First-principles data

1. SrLa2O4 (space group Cmce, no. 64): hybrid DFT (HSE06) p-type Fermi surface complexity factor calculated with the HSE06 hybrid functional 0.9, smallest principal hole effective mass (HSE06) 1.61 m₀, mh* in the heaviest direction (HSE06) 1.97 m₀, smallest HSE06 direct gap between the top two valence bands near the band edge 0.14 eV, assured HSE06 complexity factor for holes 0.9, assured HSE06 hole DOS effective mass 1.64 m₀
2. Sr2Bi2S5 (space group P-3m1), temperature: 300: HSE06+D3 largest principal value of the lattice thermal conductivity tensor at room temperature (HSE06, phonon BTE) 3.71 W/m·K, direction-averaged LTC in the isotopically pure limit at room temperature (phonon BTE at the HSE06 level) 2.90 W/m·K, 4ph share of the total scattering rate of heat-carrying phonons at room temperature (HSE06 phonon BTE) 7.7 %, phonon mean free path at 50% cumulative lattice thermal conductivity at room temperature (BTE, HSE06) 18.3 nm, a-axis lattice thermal conductivity at room temperature (BTE, HSE06) 3.71 W/m·K, κph,b (300 K, HSE06 BTE) 3.71 W/m·K
3. YIn(BO3)2 (space group R-3, no. 148): r²SCANh average volume per atom 11.1 A^3/atom
4. Y3Ag4Sn4 (space group C2/m, no. 12): DFT (r2SCAN) crystal density 7.63 g/cc, energy above the lowest-energy combination of other phases 0 meV atom⁻¹, cohesive energy per atom 3.90 eV per atom, total DOS at the Fermi energy 0.22 per eV per atom
5. LiLa2IrO6 (space group P21/c): DFT (r2SCAN) crystal density 7.72 g/cc, energy above the lowest-energy combination of other phases -38 meV atom⁻¹, cohesive energy per atom 5.94 eV per atom
6. KZnP (space group P6_3/mmc, no. 194): PBEsol, with HSE06's band energies electron weighted mobility μw (mobility × DOS mass^(3/2)) 38 cm²/Vs, electron mobility μn parallel to c (tetragonal, trigonal or hexagonal symmetry) 250 cm²/Vs
7. Li4TiO4 (space group Cmcm, no. 63): hybrid DFT (HSE06) net spin moment 0.00 μ_B/atom
8. Y3In5 (space group Cmcm, no. 63): linear response in r²SCAN λep (r2SCAN, with any SOC correction) 0.38
9. MgRhP (space group Pnma): r²SCAN+rVV10 average volume per atom 14.6 A^3/atom
10. wurtzite MgSe (space group P63mc): r²SCAN+rVV10 with the gap of HSE06, with independent particles film extinction coefficient at 365 nm 0.00, film n at 365 nm 2.36
11. AlCrO3 (space group R-3): r²SCAN+U r2SCAN+U BTE phonon MFP at 50% thermal conductivity accumulation at room temperature 75.7 nm, four-phonon scattering fraction for heat-carrying modes at room temperature from the Boltzmann transport equation with r2SCAN+U 2.0 %
12. Pd2InO4 (space group I4_1/a, no. 88), temperature: 300, mass of: In, mass: 40.0: Boltzmann equation in r²SCAN, with In's mass set to 40 (remark: without scattering by electrons; metallic, and in good metals electrons carry most of the heat; the lattice part leaves out scattering by electrons, so may be too high) r2SCAN lattice thermal conductivity κ_lat in the b direction at room temperature from the Boltzmann transport equation with one element's mass altered 9.54 W/m·K, c-axis lattice thermal conductivity at room temperature from the Boltzmann transport equation in r2SCAN with the atomic mass of one element altered 6.03 W/m·K